Calculated properties

Task: estimate the HSE result for intermetallic HfTa₂Mn₃(1 1 0) (P4/mmm, No. 123) (8.6 Å slab) (remark: doubtful).
Answer: D(E) averaged from about 0.2 eV below to about 0.2 eV above EF 0.370 states/eV per atom

Q: What does r²SCAN give for the (100) surface of ZrCuGeAs (P4/nmm) (5.5 Å film)?
A: The D(E) averaged from about 0.2 eV below to about 0.2 eV above EF is 0.684 states/eV per atom.

Task: estimate the r²SCAN result for intermetallic LaYInGa (F4̄3m, No. 216).
Answer: D(E) averaged from about 0.2 eV below to about 0.2 eV above EF 0.468 states/eV per atom and mean Fermi speed 4.994 10⁵ m/s

Q: What does HISS give for the (0 1 0) surface of Hf₂WTiO₈ (hafnium tungsten titanium oxide) (Cmm2, No. 35) (10.1 Å slab) (remark: doubtful: the run may have ended in a false, metastable or unconverged electronic or spin state)?
A: The D(E) averaged from about 0.2 eV below to about 0.2 eV above EF is 0.125 states/eV per atom, the spin polarization near the Fermi level is 100 % and the largest local spin magnetic moment μ_spin is 0.749 Bohr magnetons.

Task: estimate the optB88-vdW result for the (001) surface of Pt2AuAg8 (C2/m) (18.3 Å film).
Answer: D(E) averaged from about 0.2 eV below to about 0.2 eV above EF 0.318 states/eV per atom

Q: What does GGA-PBEsol give for the (0001) surface of NiSnSb (R-3m) (21.1 Å film)?
A: The D(E) averaged from about 0.2 eV below to about 0.2 eV above EF is 0.530 states/eV per atom.

Task: estimate the HISS result for intermetallic CaY₃ (P6̄m2, No. 187).
Answer: D(E) averaged from about 0.2 eV below to about 0.2 eV above EF 1.122 states/eV per atom and mean Fermi speed 1.771 10⁵ m/s

Q: What does r²SCAN+rVV10 give for intermetallic YScSn (P4/nmm, No. 129)?
A: The D(E) averaged from about 0.2 eV below to about 0.2 eV above EF is 0.719 states/eV per atom.

Q: What does HSE give for intermetallic ScZrRuAg (P4mm, No. 99)?
A: The D(E) averaged from about 0.2 eV below to about 0.2 eV above EF is 0.627 states/eV per atom and the mean Fermi speed is 4.036 10⁵ m/s.

Task: estimate the HSEsol result for intermetallic TaRh₅Ga₄ (P4/mmm, No. 123).
Answer: D(E) averaged from about 0.2 eV below to about 0.2 eV above EF 0.233 states/eV per atom

Task: estimate the GGA-PBEsol result for intermetallic Cr₃Fe (R3̄m, No. 166).
Answer: D(E) averaged from about 0.2 eV below to about 0.2 eV above EF 1.101 states/eV per atom, mean Fermi speed 3.290 10⁵ m/s, spin polarization near the Fermi level 29.23 %, G_Hill 123.2 GPa, aggregate Young's modulus Y (VRH) 320.0 GPa and elastic stiffness constant C11 416.9 GPa

Q: What does optPBE-vdW give for Y3Ni2Si2 (Immm)?
A: The D(E) averaged from about 0.2 eV below to about 0.2 eV above EF is 0.761 states/eV per atom.

Q: What does GGA-PBEsol give for intermetallic RuRh₄Pt₄(1 0 0) (I4/mmm, No. 139) (16.3 Å slab)?
A: The D(E) averaged from about 0.2 eV below to about 0.2 eV above EF is 1.502 states/eV per atom.

Q: What does r²SCAN give for intermetallic Ta₄Ir (I4/m, No. 87)?
A: The D(E) averaged from about 0.2 eV below to about 0.2 eV above EF is 0.557 states/eV per atom.

Task: estimate the DFT-LDA result for a (100) slab of intermetallic HfAu₄Ga (~7 Å thick ({110} of the parent tetragonal lattice), outermost Au replaced by Ni) (remark: doubtful).
Answer: D(E) averaged from about 0.2 eV below to about 0.2 eV above EF 0.691 states/eV per atom

Task: estimate the GGA-PBEsol result for intermetallic Hf₄RuRh₃(1 0 0) (I4/mmm, No. 139) (9.0 Å slab).
Answer: D(E) averaged from about 0.2 eV below to about 0.2 eV above EF 0.583 states/eV per atom

Task: estimate the mBEEF result for CrIr3 (Pm-3m).
Answer: D(E) averaged from about 0.2 eV below to about 0.2 eV above EF 0.670 states/eV per atom, mean Fermi speed 5.910 10⁵ m/s, spin polarization near the Fermi level 37.05 % and largest local spin magnetic moment μ_spin 2.325 Bohr magnetons

Q: What does GGA-PBEsol give for a (010) film of Hf2ZnSi (about 9 Å thick (on the ordered crystal's own axes), with Cd for the outermost Zn)?
A: The D(E) averaged from about 0.2 eV below to about 0.2 eV above EF is 0.885 states/eV per atom.

Task: estimate the HISS result for Mg2Sc3Pd4 (P-3m1).
Answer: D(E) averaged from about 0.2 eV below to about 0.2 eV above EF 0.535 states/eV per atom

Q: What does r²SCAN+rVV10 give for intermetallic RuSn₄(1 1 0) (Ccce, No. 68) (11.0 Å slab)?
A: The D(E) averaged from about 0.2 eV below to about 0.2 eV above EF is 0.483 states/eV per atom.

Task: estimate the GGA-PBEsol result for AlFeMnMoV (R3m, No. 160).
Answer: D(E) averaged from about 0.2 eV below to about 0.2 eV above EF 0.554 states/eV per atom, G_Hill 124.5 GPa, aggregate Young's modulus Y (VRH) 318.4 GPa, elastic stiffness constant C11 416.1 GPa, elastic stiffness constant C12 159.8 GPa and elastic stiffness constant C13 145.4 GPa

Task: estimate the GGA-PBEsol result for intermetallic Y₅PdCu₄(1 1 0) (P4/mmm, No. 123) (4.9 Å slab) (remark: doubtful).
Answer: D(E) averaged from about 0.2 eV below to about 0.2 eV above EF 1.070 states/eV per atom

Q: What does MS0 give for the (001) surface of tetragonal YC2 (I4/mmm) (12.3 Å film)?
A: The D(E) averaged from about 0.2 eV below to about 0.2 eV above EF is 0.278 states/eV per atom.

Q: What does DFT-LDA give for the (101) surface of Cr3B2 (P4/mbm) (8.9 Å film)?
A: The D(E) averaged from about 0.2 eV below to about 0.2 eV above EF is 0.897 states/eV per atom.

Task: estimate the r²SCAN result for intermetallic NiAl₂(1 0 0) (Immm, No. 71) (7.8 Å slab).
Answer: D(E) averaged from about 0.2 eV below to about 0.2 eV above EF 0.297 states/eV per atom

Q: What does HSE give for a (010) film of LaCo2Zn5 (about 7 Å thick (on the ordered crystal's own axes), with Cd for the outermost Zn)?
A: The D(E) averaged from about 0.2 eV below to about 0.2 eV above EF is 0.451 states/eV per atom.

Task: estimate the optPBE-vdW result for WCr5 (C2/m).
Answer: D(E) averaged from about 0.2 eV below to about 0.2 eV above EF 0.709 states/eV per atom

Q: What does DFT-LDA give for Ga₃In₂N₃As₂ (Cm, No. 8)?
A: The D(E) averaged from about 0.2 eV below to about 0.2 eV above EF is 0.082 states/eV per atom.

Q: What does HSE12s give for the (101) surface of Mg4In5Ga (P4/mmm) (12.8 Å film) (remark: doubtful: the cells may differ in a second way, such as a distortion that only some of them made, so their differences needn't come from the stated change)?
A: The D(E) averaged from about 0.2 eV below to about 0.2 eV above EF is 0.396 states/eV per atom.

Q: What does vdW-DF3-opt1 give for the (001) surface of SrPtIn (P213) (3.5 Å film)?
A: The D(E) averaged from about 0.2 eV below to about 0.2 eV above EF is 0.889 states/eV per atom.

Task: estimate the r²SCAN+D3(BJ)-ATM result for intermetallic MgPd₃Au₃(101̄0) (P6₃/m, No. 176) (12.8 Å slab).
Answer: D(E) averaged from about 0.2 eV below to about 0.2 eV above EF 0.275 states/eV per atom

Task: estimate the r²SCAN+rVV10 result for intermetallic Y₄RuNi₃(1 1 0) (P4/mmm, No. 123) (9.5 Å slab).
Answer: D(E) averaged from about 0.2 eV below to about 0.2 eV above EF 0.684 states/eV per atom